[r2SCAN] La₄Se₃SCl₄ (space group Pm), +2.4% biaxial strain in the (001) plane, other dimensions held: static dielectric constant = 24
[LDA] Ni-Pd-Sn compound Ni₂PdSn (space group Cmcm): density of states within about 0.2 eV of the Fermi level = 0.518 states/eV per atom
[PET-MAD-S 1.6 (machine-learned potential)] Mg₂SiO₄ (dimagnesium silicate) (space group I-42d): energy relative to the Fd-3m structure = -3.36 meV/atom
[PBEsol] V-Ni-Cd compound VNi₆Cd (space group P4/mmm) (remark: without LO-TO splitting): highest zone-center phonon frequency = 293 cm-1
[MS0] Mn3V2O8 (space group P-1): net magnetic moment = 1.2 μB/atom
[PBEsol] TaTiSi₂P₂ (space group P4mm): volume = 15 Å³/atom
[HSE06] NaScMnCl6 (space group P312) (remark: without LO-TO splitting): highest zone-center phonon frequency = 309 cm-1
[HSE06+D3] SiH₃Br (monobromosilane) (space group Cmc2₁): calculated band gap = 6.1 eV